Simulation summary

| Crystal | System | Theory | Remark | Result |
|---|---|---|---|---|
| pair of neutral Nb and Xe atoms in vacuum | lowest electronic state found, unrestricted calculation | scalar-relativistic Hartree-Fock | unlike r2SCAN's | difference between the numbers of majority- and minority-spin electrons at 1.2 Å 3; difference between the numbers of majority- and minority-spin electrons at 1.3 Å 5 |
| pair of neutral Zr and Nb atoms in vacuum | lowest electronic state found, unrestricted calculation | scalar-relativistic PBE0 | unlike r2SCAN's | difference between the numbers of majority- and minority-spin electrons at 0.35 Å 3; difference between the numbers of majority- and minority-spin electrons at 1.8 Å 3 |
| pair of neutral Ar and Sc atoms in vacuum | lowest electronic state found, unrestricted calculation | scalar-relativistic LDA | unlike r2SCAN's | difference between the numbers of majority- and minority-spin electrons at 0.45 Å 3; difference between the numbers of majority- and minority-spin electrons at 0.7 Å 1; difference between the numbers of majority- and minority-spin electrons at 1 Å 3 |
| pair of neutral In and I atoms in vacuum | lowest electronic state found, unrestricted calculation | scalar-relativistic r2SCAN | - | difference between the numbers of majority- and minority-spin electrons at 2.4 Å 0.00 |
| pair of neutral Be and Ru atoms in vacuum | lowest electronic state found, unrestricted calculation | scalar-relativistic r2SCAN | - | difference between the numbers of majority- and minority-spin electrons at 0.4 Å 0.00; difference between the numbers of majority- and minority-spin electrons at 0.45 Å 0.00; difference between the numbers of majority- and minority-spin electrons at 0.5 Å 0.00; difference between the numbers of majority- and minority-spin electrons at 0.6 Å 0.00; difference between the numbers of majority- and minority-spin electrons at 0.7 Å 0.00; difference between the numbers of majority- and minority-spin electrons at 0.8 Å 0.00 |
| an isolated pair of neutral Ar and W atoms | lowest electronic state found, spin-unrestricted | scalar-relativistic ωB97M-V | unlike r2SCAN's | difference between the numbers of majority- and minority-spin electrons at 1.2 Å 0.00; difference between the numbers of majority- and minority-spin electrons at 2.2 Å 4; difference between the numbers of majority- and minority-spin electrons at 2.4 Å 4 |
| an isolated pair of neutral Ag and I atoms | lowest electronic state found, spin-unrestricted | scalar-relativistic r2SCAN | - | difference between the numbers of majority- and minority-spin electrons at 0.35 Å 0.00; difference between the numbers of majority- and minority-spin electrons at 0.4 Å 0.00; difference between the numbers of majority- and minority-spin electrons at 0.45 Å 0.00; difference between the numbers of majority- and minority-spin electrons at 0.5 Å 2; difference between the numbers of majority- and minority-spin electrons at 0.6 Å 2; difference between the numbers of majority- and minority-spin electrons at 0.8 Å 2 |
| an isolated pair of neutral O and Ba atoms | lowest electronic state found, spin-unrestricted | scalar-relativistic Hartree-Fock | unlike r2SCAN's | difference between the numbers of majority- and minority-spin electrons at 0.25 Å 2; difference between the numbers of majority- and minority-spin electrons at 0.45 Å 2 |
| pair of neutral In and Ir atoms in vacuum | lowest electronic state found, unrestricted calculation | scalar-relativistic Hartree-Fock | unlike r2SCAN's | difference between the numbers of majority- and minority-spin electrons at 0.45 Å 2; difference between the numbers of majority- and minority-spin electrons at 1.6 Å 2 |
| neutral atomic ruthenium in the gas phase | lowest-energy spin-unrestricted solution found | scalar-relativistic r2SCAN | - | net number of unpaired spins 4; highest occupied orbital energy -4.29 eV |
| an isolated pair of neutral Ne and Cd atoms | lowest electronic state found, spin-unrestricted | scalar-relativistic r2SCAN | - | difference between the numbers of majority- and minority-spin electrons at 3 Å 0.00 |
| an isolated pair of neutral As and Kr atoms | lowest electronic state found, spin-unrestricted | scalar-relativistic r2SCAN | - | difference between the numbers of majority- and minority-spin electrons at 2.2 Å 1; difference between the numbers of majority- and minority-spin electrons at 2.4 Å 1; difference between the numbers of majority- and minority-spin electrons at 2.6 Å 3; difference between the numbers of majority- and minority-spin electrons at 2.8 Å 3; difference between the numbers of majority- and minority-spin electrons at 3 Å 3; difference between the numbers of majority- and minority-spin electrons at 3.25 Å 3 |